{"formula": "Ca6AgZn5", "sg": "Cmmm", "xc": "DFT-r2SCAN", "width of the energy range where the principal components of Re ε differ in sign [eV]": 0.00, "average interband ε₂ between 800 and 2500 nm": 12}
{"formula": "Ca2Rh4AuSb3", "sg": "P-4m2", "xc": "DFT-r2SCAN", "width of the energy range where the principal components of Re ε differ in sign [eV]": 0.00, "average interband ε₂ between 800 and 2500 nm": 34}
{"formula": "La2Pd4Zn3Al", "sg": "P-4m2", "xc": "DFT-r2SCAN", "width of the energy range where the principal components of Re ε differ in sign [eV]": 0.00, "average interband ε₂ between 800 and 2500 nm": 43}
{"formula": "MgPd4Sn2", "sg": "R-3m", "xc": "DFT-r2SCAN", "width of the energy range where the principal components of Re ε differ in sign [eV]": 0.00, "average interband ε₂ between 800 and 2500 nm": 17}